Simulation summary

DFT-r2SCAN run on In4Cd4Sr3Ba (Pm, #6) finished: ρ_calc = 6.007 g/cm^3, average nearest-neighbor distance = 3.115 angstrom, lattice parameter a = 8.215 angstrom, unit-cell edge length b = 5.082 angstrom, unit-cell edge length c = 8.669 angstrom, lattice angle β of the conventional cell = 90.69 °